DFT results

1. VCoAs (space group Pnma): r2SCAN heat of formation -0.4 eV atom⁻¹
2. As$_{2}$CaK$_{2}$Zn (space group Ibam): r2SCAN+rVV10 occupation n_4p per As atom 4.8, arsenic 4p band centre (filled states only, valence band top at zero) -1.27 eV
3. Er4NiGa12 (space group Im-3m): r2SCAN Fermi-level DOS projected onto Er 5d orbitals (per eV per Er atom) 0.19, Fermi-level DOS projected onto Ni 3d orbitals (per eV per Ni atom) 0.17, Fermi-level DOS projected onto Ga 4s orbitals (per eV per Ga atom) 0.051, Fermi-level DOS projected onto Ga 4p orbitals (per eV per Ga atom) 0.096
4. Ca$_{3}$Cl$_{8}$In$_{2}$ (space group C2/m): HSE06 calculated E$_{g}$ 4.7 eV
5. Au$_{4}$CaGaMg$_{2}$ (space group R$\bar{3}$m): r2SCAN λ$_{dip}$ (reflectance) 600 nm, reflectance at the dip 66 %
6. C$_{12}$H$_{14}$CdCl$_{2}$N$_{2}$ (space group P2$_{1}$/c): HSE06 calculated E$_{g}$ 4.7 eV
7. ZrPtIn5 (space group P4/mmm): r2SCAN occupation n_5p per In atom 2.0, occupied In 5p band center relative to the Fermi level -3.99 eV
8. K$_{2}$S$_{5}$Se (space group P1): r2SCAN+rVV10 energy offset between the first and second valence bands 0.14 eV